the reaction CH2C(O)CC(C)O* → CH2C(C)O* + CCO* on Mo(110)
functional: RPBE//rev-vdW-DF2
remark: not checked against measurements
reaction energy with each species adsorbed separately: -0.71 eV

clean ruthenium (0001) surface, reaction [C2H5O]* + HfCp(NMe2)3 → NMe2* + [C2H5O]Hf(C5H5)(NMe2)2 (HfCp(NMe2)3 = (cyclopentadienyl)tris(dimethylamido)hafnium) at a full inhibitor layer of ethanol (bound by EtOH → C2H5O* + ½ H2; 5.7 per nm²), less one molecule per cell,, 1.57 nm² cell
functional: optB88-vdW//r2SCAN+rVV10
remark: not checked against measurements
reaction energy before product desorption, relative to the separated reactants: -0.55 eV